CuAu2Ge3 in P-3m1, trigonal by SevenNet-l3i5 (machine-learned potential) -> lowest zone-center optical phonon frequency (negative if imaginary) 21.54 cm⁻¹
TiN (titanium(III) nitride), -0.75% isotropic strain within the (001) plane by AM05 -> lowest zone-center optical phonon frequency (negative if imaginary) 525.9 cm⁻¹
rhombohedral bismuth triselenide, at 3 GPa by PBE+D3(BJ) -> lowest zone-center optical phonon frequency (negative if imaginary) 48.93 cm⁻¹
BaCoHfO4 in I4mm by PET-OMat-S (machine-learned potential) -> lowest zone-center optical phonon frequency (negative if imaginary) -68.96 cm⁻¹
SnCO4 in I-4, tetragonal, +2.4% isotropic strain within the (001) plane by GGA-PBE -> lowest zone-center optical phonon frequency (negative if imaginary) 152.3 cm⁻¹, mean high-frequency relative permittivity 3.456, orientationally averaged refractive index in the long-wavelength limit 1.859, Δn (ne − no) -0.023
ordered GaSb0.25As0.75 in P-43m, cubic, constrained to the In4SbAs3 lattice by GGA-PBE (remark: doubtful) -> lowest zone-center optical phonon frequency (negative if imaginary) 71.87 cm⁻¹
AlGaAsSb in P3m1, trigonal by PBE+D3(BJ) -> lowest zone-center optical phonon frequency (negative if imaginary) 47.35 cm⁻¹
15R-carborundum by MACE-MPA-0 (machine-learned potential) -> lowest zone-center optical phonon frequency (negative if imaginary) 157.1 cm⁻¹
AlBaSiH in P3m1, trigonal, +3% isotropic strain within the (10-10) plane by GGA-PBEsol -> lowest zone-center optical phonon frequency (negative if imaginary) 131.7 cm⁻¹
MoSeTe in P6_3mc, hexagonal, +1% (0001) biaxial strain, out-of-plane dimension fixed by PBE+D3(BJ) -> lowest zone-center optical phonon frequency (negative if imaginary) 29.63 cm⁻¹
zinc-blende gallium mononitride in F-43m, cubic, uniaxial strain ε = +1.5% along [111] by GGA-PBE -> lowest zone-center optical phonon frequency (negative if imaginary) 496.2 cm⁻¹, mean high-frequency relative permittivity 6.229, orientationally averaged refractive index in the long-wavelength limit 2.496; vs experiment: unstrained GaN (sphalerite, F-43m): refractive index 2.3 (298 K, average between LO phonon and gap (n infinity)); unstrained GaN (zinc blende, F-43m): electronic permittivity 5.35 (single crystal, 300 K)
SnSe (tin(II) selenide), freestanding sheet, under an in-plane biaxial strain of +2.4% by SevenNet-0 (machine-learned potential) -> lowest zone-center optical phonon frequency (negative if imaginary) 41.93 cm⁻¹
AlTi4N3 MAX phase, -1% isotropic strain within the (0001) plane by PET-MAD-S 1.6 (machine-learned potential) -> lowest zone-center optical phonon frequency (negative if imaginary) 69.93 cm⁻¹
antifluorite Li2Se in Fm-3m by SevenNet-l3i5 (machine-learned potential) -> lowest zone-center optical phonon frequency (negative if imaginary) 256.3 cm⁻¹
Bi2Lu in Cmce, orthorhombic by MACE-MPA-0 (machine-learned potential) -> lowest zone-center optical phonon frequency (negative if imaginary) 17.80 cm⁻¹
GdGa3O6 in Cm, monoclinic by MACE-MPA-0 (machine-learned potential) -> lowest zone-center optical phonon frequency (negative if imaginary) 53.21 cm⁻¹
ordered In0.6Al0.4P in R3m, rhombohedral by PET-MAD-S 1.6 (machine-learned potential) -> lowest zone-center optical phonon frequency (negative if imaginary) 42.74 cm⁻¹
AgBiO2 in R-3m by GGA-PBE -> lowest zone-center optical phonon frequency (negative if imaginary) -78.79 cm⁻¹
trigonal tellurium in P3_221, trigonal by revPBE+D3(BJ) -> lowest zone-center optical phonon frequency (negative if imaginary) 78.98 cm⁻¹
Al2CuNi in P4/mmm, tetragonal, +3.6% (001) biaxial strain, out-of-plane dimension fixed by PW91 -> lowest zone-center optical phonon frequency (negative if imaginary) 119.5 cm⁻¹
ScInO3 in P6_3/mmc, hexagonal, constrained to the InGaO3 lattice by SevenNet-0 (machine-learned potential) -> lowest zone-center optical phonon frequency (negative if imaginary) 57.68 cm⁻¹
W4Ti3 in I4mm by MACE-MPA-0 (machine-learned potential) -> lowest zone-center optical phonon frequency (negative if imaginary) 12.49 cm⁻¹
BaTiO3 in Amm2, -2.4% biaxial strain in the (100) plane by SevenNet-l3i5 (machine-learned potential) -> lowest zone-center optical phonon frequency (negative if imaginary) -194.7 cm⁻¹
Ga2TeSe in P4/mmm by PET-MAD-S 1.6 (machine-learned potential) -> lowest zone-center optical phonon frequency (negative if imaginary) -69.62 cm⁻¹